Computed values

* LaBrI$_{2}$(001) slab (P2$_{1}$/m), thickness t = 22.5 Å: SOGGA ionization energy 6.36 eV
* CsKSiH$_{6}$(110) slab (F-43m), thickness t = 8.6 Å: PBEsol+D3(BJ) ionization energy 4.06 eV
* Rb2PdI6 (I4/m), (101) surface, 19.0 Å film: BLYP ionization energy 5.27 eV
* Sn2PtS6, sheet: DFT (r2SCAN) ionization energy 6.66 eV